DFT results

We ran r2SCAN+rVV10 on triclinic C13H16N2O5 [P-1] and found that its electron mass 7° off the a-axis is 25 m0.